Simulation summary

DFT-PBEsol run on RuV₄W, (110) thin film, thickness ~8 Å, Rh replacing the outermost Ru atoms finished: net spin moment = 0.1 Bohr magnetons per atom